{"compound": "amorphous HfO2 on amorphous InGaZnO4", "system": "In atom (bonded to 5 O at 2.03 to 2.15 Å; 2.8 Å from the defect's centre; 4.7 Å into the amorphous InGaZnO4 from the interface) at interstitial H (charge +1; 5.8 Å into the amorphous InGaZnO4 from the interface) in a stack", "method": "PBEsol ΔSCF on HSE06 geometries", "remark": "atoms' shifts narrowly missed their lab check; one small model of the interface", "core-level shift (CLS) of In 3d from its mean binding energy inside the pristine (defect-free) amorphous InGaZnO₄ [eV]": 0.52, "initial-state term of the In 3d XPS chemical shift, measured from the mean peak position within the amorphous InGaZnO₄ layer of the model without the defect [eV]": 0.47, "final-state shift ΔEFS(In 3d) vs. the mean line inside a-InGaZnO₄ without the defect [eV]": 0.05}
{"compound": "wurtzite ZnO with Na on 16.7% of the cation sites and In on 16.7% of the cation sites", "system": "stress-free, one quasi-random Zn32Na8In8O48 cell", "method": "HSE06 on r2SCAN+rVV10 geometries", "remark": "this method missed its lab check", "calculated energy band gap (counting any defect levels) [eV]": 1.50}
{"compound": "ML NbOI₂ (NbOI₂ structure)", "system": "at +1% biaxial strain, relaxed from a polar start", "method": "r2SCAN+rVV10", "remark": "not checked against measurements", "2D stress along the metal–O chain axis (sign convention: tension > 0) [N/m]": 0.93, "2D stress along the halogen-bridging direction, tension positive [N/m]": 0.75}
{"compound": "bare TiO₂(101) (anatase)", "system": "reaction ZnEt* → Zn* + Et* (further dissociation; following ZnEt2 → ZnEt* + Et*; the grafted Zn is bonded to two O of the surface), 1.16 nm² cell", "method": "rev-vdW-DF2//r2SCAN+rVV10", "remark": "not checked against measurements; a lower path may exist", "activation energy Ea [eV]": 1.49, "reverse activation barrier Ea(rev) [eV]": 0.02}
{"compound": "oxidative addition (OA) saddle point of the gas-phase reaction RuCl₂(CO)₂ + CH₃OH → RuH(CH₃O)Cl₂(CO)₂", "system": "singlet path", "method": "ωB97X-D3(BJ)", "bond-breaking O···H distance [angstrom]": 1.58, "order of the breaking oxygen-hydrogen bond from Mayer analysis": 0.22, "length of the developing ruthenium–oxygen bond [angstrom]": 1.97, "Mayer bond order between the bond-forming Ru and O atoms": 0.62, "length of the developing ruthenium–hydrogen bond [angstrom]": 1.58, "Mayer bond order between the bond-forming Ru and H atoms": 0.66}
{"compound": "N₂H₄* → 2 NH₂* on Cp-precovered Rh(111) (1.9 Cp/nm²)", "system": "1.57 nm² cell", "method": "harmonic transition-state theory on RPBE//rev-vdW-DF2", "log10(kf/s⁻¹) at 200 °C": 6.4, "log10(kf/s⁻¹) at 300 °C": 7.4, "log10(kf/s⁻¹) at 400 °C": 8.2, "log10 of the reverse rate constant in s⁻¹ at 300 °C, per site at unit coverages": -1.8}
{"compound": "extra Sc atom in FSG dielectric (SiOF) (7% F)", "system": "mean over cells' lowest sites", "method": "PBEsol on r2SCAN geometries", "remark": "not checked against measurements; the glass is a bond-switching model", "(3+/2+) CTL above the VBM [eV]": 1.45, "(2+/+) CTL above the VBM [eV]": 1.62, "(+/0) CTL above the VBM [eV]": 4.68}
{"compound": "hydrogen-passivated Si(100)-2×1 surface with one H bonded to each dimer Si atom", "system": "reaction Si-H* + LaCp3 → Si-La(C5H5)2* + CpH (ligand exchange on a hydrogen-ended surface), 1.18 nm² cell", "method": "HSE06-D3(BJ)//r2SCAN+rVV10 with a ωB97M-V cluster correction", "remark": "not checked against measurements", "energy barrier relative to the adsorbed reactants [eV]": 1.49, "TS energy relative to isolated reactants [eV]": 0.58, "reverse barrier from the adsorbed products [eV]": 0.24, "overall Ea (max. rise from any state to a later state, incl. desorption) [eV]": 1.88}
{"compound": "a bilayer of PtSSe (Se-Pt-S from the bottom) on PtS2 in AbC CbA stacking", "system": "sites lettered from the bottom, anions in capitals, strained to a common lattice", "method": "optB86b-vdW", "remark": "not checked against measurements", "electrostatic potential step Δφ across the slab (vacuum above minus below) [mV]": -621.8}
{"compound": "hydroxylated rutile SnO2(110), with 4.7 terminal OH and 4.7 bridging OH per nm²", "system": "ordered monolayer of the aminosilane C22H49NSi (O-H* + R-SiMe2(NMe2) → O-SiMe2R* + HNMe2, R = octadecyl), 2.33 molecules per nm², 1 per cell", "method": "r2SCAN+rVV10 on rev-vdW-DF2 geometries", "remark": "this kind of calculation missed its lab check; sensitive to the slab's thickness; such changes were mostly too negative", "work function shift relative to the uncoated surface, from the vacuum potential step in the absence of band bending [eV]": -0.19}
{"compound": "gaseous Ga(allyl)Me", "system": "name: (allyl)(methyl)gallium", "method": "binary-encounter-Bethe (BEB) theory on G0W0 levels//ωB97X-D3(BJ)", "remark": "not checked against measurements", "total electron impact ionisation cross-section at 50 eV [Å²]": 14.6, "total electron impact ionisation cross-section at 70 eV [Å²]": 15.2, "total electron impact ionisation cross-section at 100 eV [Å²]": 14.6, "total electron impact ionisation cross-section at 200 eV [Å²]": 11.6, "total electron impact ionisation cross-section at 500 eV [Å²]": 6.95, "total electron impact ionisation cross-section at 1000 eV [Å²]": 4.30}
{"compound": "Re at the Rh(111)/TiN(111) coincidence interface with Ti-terminated TiN", "system": "substituting on the most compressed Rh site, one solute atom per 1.00 nm², matched at 16:13 surface cells, rotated by 13.9°, TiN strained by -0.4% and -0.4%", "method": "r2SCAN meta-GGA", "remark": "not checked against measurements; an idealized interface, with no sites tried inside the TiN", "E_seg relative to a substitutional site in bulk Rh (negative if bound) [eV]": 0.25}